First-principles data

With r2SCAN+rVV10, we obtain for NaIn₅Br₆ (space group C2/m) a volume of 31.4 Å³/atom.
Calculations on CeYO₂Te (space group I4mm) with r²SCAN yield an other spins edge below the valence band top of 1.24 eV and an other spins edge above the conduction band bottom of 0.29 eV.
Calculations on Y₄RuZn₃ (space group P4/mmm) with r²SCAN yield a field gradient Vzz (Ru) of 3.55 ×10²¹ V/m², a field gradient's asymmetry (Ru) of 0.00, a quadrupole coupling size (Ru) of 39.5 MHz and a highest NQR line (Ru) of 11.8 MHz.
Calculations on Fe₃Al₄ (space group C2/m) with r²SCAN yield a states at the Fermi level per eV per atom of its element (Fe 3d) of 0.40 and a states at the Fermi level per eV per atom of its element (Al 3p) of 0.14.
Calculations on GdHTe (space group P-6m2) with r²SCAN yield an electron density of states mass of 5.5 m_e, an effective density of conduction states at 300 K of 3.2e+20 per cm³, a distance to the next conduction band of its spin of 0.07 eV, a hole mass of 0.34 m_e, a hole density of states mass of 0.44 m_e and an effective density of valence states at 300 K of 7.3e+18 per cm³.
Calculations on YPd9Ag2 (space group P4/mmm) with r²SCAN yield an interband ε2 (3 eV) of 12 and an interband ε2 (5 eV) of 6.5.
Calculations on nickel chromate (NiCrO₄) (space group Cmcm) with r2SCAN+U yield an elastic constant (C44) of 56.6 GPa, an elastic constant (C55) of 60.3 GPa and an elastic constant (C66) of 50.7 GPa.
Calculations on Yb₄Ni₂C₅ (space group Pmm2) with r²SCAN yield a formation energy of -0.29 eV/atom.